Co8Mn3Si5 [Pm-3m], double counting: fixed, kelvin: 600
functional: r2SCAN+DMFT at 600 K with a fixed double counting, paramagnetic
DMFT long-time local moment along one axis in the paramagnetic state, maximum over sites: 3.27 Bohr magnetons
largest unscreened (instantaneous) local moment along one axis within DMFT: 3.48 Bohr magnetons